PBE0-D3(BJ)//ωB97X-D3(BJ) predicts that the gas-phase ion-pair formation e⁻ + Rh(EtCp)(C2H4)2 → Rh(EtCp)(C2H4)⁻ + C2H4⁺ + e⁻ (remark: not checked against measurements) has a thermodynamic energy threshold E_thr at 0 K of 10.96 eV.

ωB97M-V//ωB97X-D3(BJ) predicts that F⁺ ejection from gaseous CF3CF=CHF under electron impact (products: CHFCFCF2 + F⁺ + 2 e⁻) (parent molecule: (Z)-1,2,3,3,3-pentafluoropropene) has a thermodynamic energy threshold E_thr at 0 K of 22.47 eV.

ωB97M-V//ωB97X-D3(BJ) predicts that dissociative electron attachment to gas-phase SiCl(NH2) yielding Cl⁻ and Si(NH2) (remark: not checked against measurements) has a thermodynamic energy threshold E_thr at 0 K of 1.02 eV.

B2GP-PLYP-D3(BJ)//ωB97X-D3(BJ) gives dissociative electron attachment to gas-phase AlOCl yielding AlCl⁻ + O (remark: not checked against measurements) a thermodynamic energy threshold E_thr at 0 K of 4.28 eV.

B2GP-PLYP-D3(BJ)//ωB97X-D3(BJ) predicts that the reaction SnH(CF3)(g) + e⁻ → Sn(CF3)⁺(g) + H⁻(g) + e⁻ (remark: not checked against measurements) has a thermodynamic energy threshold E_thr at 0 K of 9.68 eV.

CCSD(T)//ωB97X-D3(BJ) gives the gas-phase DEA channel Sc(SiH3)Cl2 + e⁻ → ScCl2 + SiH3⁻ (remark: not checked against measurements) a thermodynamic energy threshold E_thr at 0 K of 1.31 eV.

ωB97M-V//ωB97X-D3(BJ) gives the gas-phase dissociative electron attachment e⁻ + Hmmp → mmp⁻ + H (parent molecule: 1-methoxy-2-methyl-2-propanol, mmp: 1-methoxy-2-methyl-2-propoxyl radical) (remark: not checked against measurements) a thermodynamic energy threshold E_thr at 0 K of 2.56 eV.

PBE0-D3(BJ)//ωB97X-D3(BJ) predicts that dissociative electron ionisation of an isolated SnClI2 molecule giving neutral SnI2, Cl⁺ and 2 outgoing electrons (remark: not checked against measurements) has a thermodynamic energy threshold E_thr at 0 K of 15.14 eV.

ωB97M-V//ωB97X-D3(BJ) gives the gas-phase dissociative electron attachment e⁻ + FeCp → Fe + Cp⁻ (remark: not checked against measurements; unsure, as CCSD(T) disagrees; a ground state's spin is unsure) a thermodynamic energy threshold E_thr at 0 K of 0.56 eV.

r2SCAN-D4//ωB97X-D3(BJ) gives the gas-phase dissociative electron attachment e⁻ + CCl2BrI → CCl2Br⁻ + I (remark: not checked against measurements) a thermodynamic energy threshold E_thr at 0 K of -0.61 eV.

CCSD(T)//ωB97X-D3(BJ) predicts that the reaction TaH2F2(g) + e⁻ → TaHF2⁺(g) + H⁻(g) + e⁻ (remark: not checked against measurements) has a thermodynamic energy threshold E_thr at 0 K of 10.48 eV.

PBE0-D3(BJ)//ωB97X-D3(BJ) predicts that the gas-phase ion-pair formation e⁻ + W(C2Me2)(CO)4 → W(CO)4⁻ + MeC≡CMe⁺ + e⁻ (C2Me2: 2-butyne) (remark: not checked against measurements) has a thermodynamic energy threshold E_thr at 0 K of 9.61 eV.

B2GP-PLYP-D3(BJ)//ωB97X-D3(BJ) predicts that the gas-phase dissociative electron attachment e⁻ + MoCl3(OtBu) → MoCl2(OtBu)⁻ + Cl (remark: not checked against measurements) has a thermodynamic energy threshold E_thr at 0 K of 1.98 eV.

B2GP-PLYP-D3(BJ)//ωB97X-D3(BJ) gives the gas-phase dissociative electron attachment e⁻ + AuCl(CNMe) → Au(CNMe)⁻ (as loosely held pieces) + Cl (CNMe: methyl isocyanide) (remark: not checked against measurements) a thermodynamic energy threshold E_thr at 0 K of 3.07 eV.

ωB97M-V//ωB97X-D3(BJ) gives the gas-phase dissociative ionization e⁻ + MoBr2(CO)3 → MoBr2(CO)2 + CO⁺ + 2 e⁻ (remark: not checked against measurements; a ground state's spin is unsure) a thermodynamic energy threshold E_thr at 0 K of 15.04 eV.

ωB97M-V//ωB97X-D3(BJ) predicts that the gas-phase dissociative ionization e⁻ + ZnH(SMe) → ZnH⁺ + SMe + 2 e⁻ (remark: not checked against measurements) has a thermodynamic energy threshold E_thr at 0 K of 11.17 eV.

B2GP-PLYP-D3(BJ)//ωB97X-D3(BJ) gives dissociative electron ionisation of an isolated TiF2 molecule giving neutral TiF, F⁺ and 2 outgoing electrons (remark: not checked against measurements) a thermodynamic energy threshold E_thr at 0 K of 23.82 eV.

B2GP-PLYP-D3(BJ)//ωB97X-D3(BJ) gives the gas-phase dissociative electron attachment e⁻ + SnMe3(OSiMe3) → SnMe3 + OSiMe3⁻ (remark: not checked against measurements) a thermodynamic energy threshold E_thr at 0 K of 1.49 eV.

B2GP-PLYP-D3(BJ)//ωB97X-D3(BJ) gives the gas-phase ion-pair formation e⁻ + SbH2(NMe2) → SbH(NMe2)⁺ + H⁻ + e⁻ (remark: not checked against measurements) a thermodynamic energy threshold E_thr at 0 K of 8.68 eV.

CCSD(T)//ωB97X-D3(BJ) gives the gas-phase dissociative electron attachment e⁻ + nBuOH → nPr + CH2OH⁻ (parent molecule: 1-butanol) (remark: not checked against measurements) a thermodynamic energy threshold E_thr at 0 K of 3.84 eV.

PBE0-D3(BJ)//ωB97X-D3(BJ) predicts that the gas-phase ion-pair formation e⁻ + TiCp(NMe2) → Ti(NMe2)⁺ + Cp⁻ + e⁻ (remark: not checked against measurements) has a thermodynamic energy threshold E_thr at 0 K of 8.42 eV.

CCSD(T)//ωB97X-D3(BJ) gives the gas-phase dissociative ionization e⁻ + GaMe(NH2) → Ga(NH2) + CH3⁺ + 2 e⁻ (remark: not checked against measurements) a thermodynamic energy threshold E_thr at 0 K of 10.88 eV.

B2GP-PLYP-D3(BJ)//ωB97X-D3(BJ) predicts that the gas-phase dissociative ionization e⁻ + Al(iBu) → Al⁺ + iBu + 2 e⁻ (remark: not checked against measurements) has a thermodynamic energy threshold E_thr at 0 K of 8.64 eV.

B2GP-PLYP-D3(BJ)//ωB97X-D3(BJ) gives the electron-impact fragmentation of Sc(NH2)2 gas into the positive ion Sc(NH2)⁺ and the negative ion NH2⁻ (remark: not checked against measurements) a thermodynamic energy threshold E_thr at 0 K of 9.49 eV.

PBE0-D3(BJ)//ωB97X-D3(BJ) gives dissociative electron attachment to gas-phase AlCl(NH3) yielding Cl⁻ and Al(NH3) (remark: not checked against measurements; a structure keeps a stray imaginary mode) a thermodynamic energy threshold E_thr at 0 K of 1.52 eV.

PBE0-D3(BJ)//ωB97X-D3(BJ) gives the gas-phase ion-pair formation e⁻ + SiMe2F → SiMe2⁺ + F⁻ + e⁻ (remark: not checked against measurements) a thermodynamic energy threshold E_thr at 0 K of 9.89 eV.

r2SCAN-D4//ωB97X-D3(BJ) predicts that the gas-phase dissociative ionization e⁻ + MoO2Cl2(NHMe2) → MoO2Cl(NHMe2)⁺ + Cl + 2 e⁻ (remark: not checked against measurements) has a thermodynamic energy threshold E_thr at 0 K of 10.57 eV.

B2GP-PLYP-D3(BJ)//ωB97X-D3(BJ) predicts that the gas-phase ion-pair formation e⁻ + Ir(EtCp)(C2H4)2 → Ir(C2H4)2⁺ + EtCp⁻ + e⁻ (remark: not checked against measurements; a ground state's spin is unsure) has a thermodynamic energy threshold E_thr at 0 K of 9.80 eV.

PBE0-D3(BJ)//ωB97X-D3(BJ) gives the gas-phase dissociative electron attachment e⁻ + Sn(OMe)2 → Sn(OMe)⁻ + OCH3 (remark: not checked against measurements) a thermodynamic energy threshold E_thr at 0 K of 2.34 eV.

ωB97M-V//ωB97X-D3(BJ) predicts that the gas-phase dissociative ionization e⁻ + Ru(EtCp)Et(CO)2 → Ru(EtCp)Et(CO) + CO⁺ + 2 e⁻ (remark: not checked against measurements) has a thermodynamic energy threshold E_thr at 0 K of 15.58 eV.

ωB97M-V//ωB97X-D3(BJ) gives the gas-phase dissociative ionization e⁻ + IrMe(CO)2 → Ir(CO)2⁺ + CH3 + 2 e⁻ (remark: not checked against measurements; a ground state's spin is unsure) a thermodynamic energy threshold E_thr at 0 K of 10.73 eV.

CCSD(T)//ωB97X-D3(BJ) gives the gas-phase electron–TaO2F collision process yielding the TaO2⁺ fragment ion, a neutral F atom and 2 free electrons (remark: not checked against measurements) a thermodynamic energy threshold E_thr at 0 K of 14.50 eV.